Simulation summary

According to r2SCAN, a Pt_{Ru} center in Ta2Ru in P-3m1 (on 1 of 12 sublattice sites) has an energy of substitution of 0.4 eV. At the PBEsol level, a Sb_{Mg} center in MgZnSe2 in I-42d (on 1 of 8 sublattice sites) shows an energy of substitution of 4.0 eV. At the PBEsol level, Ag substituting for In in thortveitite-type In2Ge2O7 in C2/m (1 in 6) shows an energy of substitution of 5.1 eV. At the PET-OMat-S (machine-learned potential) level, an Al_{S} center in gallium monosulfide in R-3m (on 1 of 26 sublattice sites) (remark: doubtful: it includes the strain energy of another functional's geometry) shows an energy of substitution of 3.8 eV. According to PET-MAD-S 1.6 (machine-learned potential), an I_{S} center (site 1 of 2) in a sheet of Pt3TeS4Se (on 1 of 16 sublattice sites) has an energy of substitution of 0.2 eV. At the HSE06 level, a Pb_{P} center (site 6 of 8) in BaP10 in Cmc21 (on 1 of 60 sublattice sites) shows an energy of substitution of 1.7 eV. At the SCAN+rVV10 level, a Sb_{P} center (4-fold site) in Ca2Pt7GaP3 in F222 (on 1 of 12 sublattice sites) (remark: doubtful: it includes the strain energy of another functional's geometry) shows an energy of substitution of 1.6 eV. According to PBEsol, a Ca_{Ba} center in cubic barium zirconium oxide in Pm-3m (on 1 of 7 sublattice sites) has an energy of substitution of 0.7 eV. At the rVV10 level, a Cr_{Cu} center in CuAuF5 in C2/c (on 1 of 4 sublattice sites) shows an energy of substitution of -3.9 eV. According to MACE-MPA-0+D3(BJ) (machine-learned potential), a C_{Se} center in kawazulite (Bi2Te2Se) (on 1 of 7 sublattice sites) has an energy of substitution of 5.0 eV. At the optB88-vdW level, a Na_{Pd} center in pyrite-type palladium diselenide (on 1 of 8 sublattice sites) (remark: doubtful: it includes the strain energy of another functional's geometry) shows an energy of substitution of -1.0 eV. According to PBEsol, a Sn_{Ga} center (site 1 of 5) in Ga5Al2As5Sb2 in P1 (on 1 of 10 sublattice sites) (remark: doubtful) has an energy of substitution of 1.0 eV. At the optB88-vdW level, a Sb_{Fe} center in Co2FeAl in Fm-3m (on 1 of 8 sublattice sites) (remark: doubtful: it includes the strain energy of another functional's geometry) shows an energy of substitution of 1.4 eV. According to PBEsol, Te substituting for Sb (8-fold site) in BaCaZnSb2 in Cmc21 (1 in 12) (remark: doubtful) has an energy of substitution of -0.5 eV. According to HSE06, a Sb_{Hg} center in HgZn4SeTe4 in R3m (on 1 of 4 sublattice sites) has an energy of substitution of 2.1 eV. According to BEEF-vdW, Ge substituting for Ni in NiTa2O6 in P42/mnm (1 in 4) (remark: doubtful: it includes the strain energy of another functional's geometry) has an energy of substitution of 0.1 eV. At the PET-OMat-S (machine-learned potential) level, a Zn_{Li} center (site 3 of 3) in Li2NbO3 in C2/m (on 1 of 12 sublattice sites) shows an energy of substitution of 2.9 eV. At the HSE06 level, a Ga_{Pt} center in 1T-platinum disulphide (on 1 of 9 sublattice sites) (remark: doubtful: it includes the strain energy of another functional's geometry) shows an energy of substitution of 0.5 eV. According to r2SCAN, Fe substituting for Si in ZnSiO3 in Ibam (1 in 8) has an energy of substitution of 6.0 eV. At the HSE06 level, a Ge_{In} center in CuIn in P63/mmc (on 1 of 12 sublattice sites) (remark: doubtful: a reported test of magnetic order or of stability may not show what is said of it) shows an energy of substitution of 0.4 eV. According to r2SCAN, a Sc_{Hf} center (site 1 of 2) in Hf4Zr2C5 in R-3m (on 1 of 12 sublattice sites) (remark: doubtful) has an energy of substitution of -0.3 eV. According to HSE06, a Ga_{Sn} center in Ba5In2Sn in Fmmm (on 1 of 4 sublattice sites) has an energy of substitution of 1.3 eV. At the rev-vdW-DF2 level, Pb substituting for In in Mg7In2Ga2 in C2/m (1 in 6) (remark: doubtful: it includes the strain energy of another functional's geometry) shows an energy of substitution of 0.2 eV. At the optB88-vdW level, Si substituting for As in AlB3P3As in Pm (1 in 8) (remark: doubtful: it includes the strain energy of another functional's geometry) shows an energy of substitution of 0.7 eV.